At the PBEsol level, ZrCuGa in P-6m2 shows a phonon-limited resistivity at 300 K of 31 μΩ cm. According to PBEsol, Pd$_3$MgCu$_2$ in P-3m1, #164 (on the lattice of Pd3AgCu2) has a phonon-limited resistivity at 300 K of 3 μΩ cm. At the PBEsol level, BaPd$_2$Au in R-3m, #166 shows a phonon-limited resistivity at 300 K of 9 μΩ cm. According to r2SCAN, TiNiSi in P4/nmm, #129 (on the lattice of ZrNiSi) has a phonon-limited resistivity at 300 K of 55 μΩ cm.